{"formula": "H abstraction from NH3* forming NH2* and H* on Rh(111) functionalized with 1.3 acac per nm²", "case": "1.57 nm² cell, acac: acetylacetonate", "xc": "r2SCAN+rVV10//rev-vdW-DF2", "remark": "the same calculation in rev-vdW-DF2 missed its lab check on clean surfaces' barriers; the slab's lower magnetic state isn't used; the clean surface's cell may differ in width", "ΔE_a,app (covered − clean), with gas-phase reference states [eV]": -0.07}
{"formula": "reaction Ni(iPr-amd)2* → Ni(CH3CH(CH3)NC(CH3)NC(CH3)CH3)(iPr-amd)* + H* on Al/Ni-terminated NiAl(110) precovered with 0.6 iPr-amd per nm²", "case": "1.64 nm² cell, iPr-amd: N,N'-diisopropylacetamidinate", "xc": "rev-vdW-DF2", "remark": "this method missed its lab check on clean surfaces' barriers; the clean surface was searched harder than the layer; it binds differently on the clean surface", "ΔE_a,app (covered − clean), with gas-phase reference states [eV]": 0.94}
{"formula": "reaction Mo((CH3)3CN)2(N(CH3)2)2* → Mo(CH3C(CH2)(CH3)N)((CH3)3CN)(N(CH3)2)2* + H* on Mo(321) precovered with 5.4 Al per nm²", "case": "periodic surface cell of 1.67 square nanometres", "xc": "r2SCAN+rVV10//rev-vdW-DF2", "remark": "the same calculation in rev-vdW-DF2 missed its lab check on clean surfaces' barriers; the clean surface was searched harder than the layer", "ΔE_a,app (covered − clean), with gas-phase reference states [eV]": 2.13}
{"formula": "reaction Ru(C2H5)Cp(CO)2* → Ru(cyclo[CCHCHCHCH])(C2H5)(CO)2* + H* on Ru(10-15) precovered with 8.9 NH per nm²", "case": "periodic surface cell of 1.69 square nanometres", "xc": "optB88-vdW//rev-vdW-DF2", "remark": "the same calculation in rev-vdW-DF2 missed its lab check on clean surfaces' barriers; it binds differently on the clean surface", "ΔE_a,app (covered − clean), with gas-phase reference states [eV]": 2.50}
{"formula": "splitting of surface-bound SiCl4 into surface-bound SiCl3 and Cl on the Ni/Si-terminated (111) face of NiSi already carrying 2.6 adsorbed silicon atoms per square nanometer", "case": "periodic surface cell of 1.16 square nanometres", "xc": "rev-vdW-DF2", "remark": "this method missed its lab check on clean surfaces' barriers; it binds differently on the clean surface", "ΔE_a,app (covered − clean), with gas-phase reference states [eV]": 0.10}
{"formula": "splitting of Al(CH3)2Cl* into Al(CH3)Cl* and CH3* on the aluminum-terminated (001) face of theta-CuAl2 already bearing 2.2 acetylacetonate groups per square nanometer", "case": "1.83 nm² cell, acac: acetylacetonate", "xc": "rev-vdW-DF2", "remark": "this method missed its lab check on clean surfaces' barriers; the layer has a lower arrangement that the search missed; the surface itself rearranges; it binds differently on the clean surface; the clean surface's cell may differ in width", "ΔE_a,app (covered − clean), with gas-phase reference states [eV]": 0.30}
{"formula": "reaction Ir(MeCp)(chd)* → Ir(cyclo[C(CH2)CHCHCHCH])(chd)* + H* on Ir(111) precovered with 7.4 O per nm²", "case": "1.61 nm² cell, chd: 1,3-cyclohexadiene", "xc": "r2SCAN+rVV10//rev-vdW-DF2", "remark": "the same calculation in rev-vdW-DF2 missed its lab check on clean surfaces' barriers; the barrier may be too high, as the path starts above the reactants' lowest state", "ΔE_a,app (covered − clean), with gas-phase reference states [eV]": 0.60}